First-principles data

## ferroelectric lithium niobate, Cc input geometry
PBEsol results
relative total energy (R3̄ phase taken as zero): -25.74 meV per atom

## MgRuO₃ (space group Pnma, No. 62)
r2SCAN+rVV10 results
remark: doubtful: it includes the strain energy of another functional's geometry
relative total energy (R3̄ phase taken as zero): 4.23 meV per atom